{"compound": "GdSc3S6", "space_group": "P6_3/m", "method": "HSE", "calculated band gap [eV]": 2.36}
{"compound": "Bi16Se3", "space_group": "R-3m", "method": "r2SCAN+D4", "calculated band gap [eV]": 0.00}
{"compound": "Ca2Co2O5", "space_group": "Pnma", "method": "r2SCAN+U", "calculated band gap [eV]": 0.00}
{"compound": "Tl2Nb4O11", "space_group": "C2", "method": "HSE", "calculated band gap [eV]": 2.99}
{"compound": "Li2Cd2S3", "space_group": "R-3m", "method": "HSE06+D3", "calculated band gap [eV]": 2.89}
{"compound": "TaNi", "space_group": "Pmma", "method": "r²SCAN", "calculated band gap [eV]": 0.00}
{"compound": "Mg2PtGa3", "space_group": "Cmcm", "method": "r²SCAN", "calculated band gap [eV]": 0.00}
{"compound": "NaLi4Mg4Zn5BeAl5Te20", "space_group": "I-4", "method": "HSE", "calculated band gap [eV]": 2.76}
{"compound": "calcite-type cadmium carbonate", "system": "start: HSE06", "method": "GW (G0W0 from HSE06)", "calculated band gap [eV]": 6.21}
{"compound": "MgGa3As3Te", "space_group": "R3m", "method": "r2SCAN+rVV10", "calculated band gap [eV]": 0.78}
{"compound": "Be13C5N2", "space_group": "R3m", "method": "HSE", "calculated band gap [eV]": 1.29}
{"compound": "Na2GaRhSe4", "space_group": "P2/m", "method": "HSE", "calculated band gap [eV]": 1.70}
{"compound": "Cs2WO4 (cesium tungstate)", "space_group": "Cmcm", "method": "r2SCAN+rVV10", "calculated band gap [eV]": 4.76}
{"compound": "Ba12Zr9Mo2O36", "space_group": "Cmmm", "method": "HSE", "calculated band gap [eV]": 3.38}
{"compound": "BaDyCuTe3", "space_group": "Cmcm", "method": "HSE", "remark": "4f levels left out", "calculated band gap [eV]": 1.11}
{"compound": "Ba3Lu3H2O6F", "space_group": "C2", "method": "DD-r2SCANH with spin-orbit coupling", "calculated band gap [eV]": 6.55}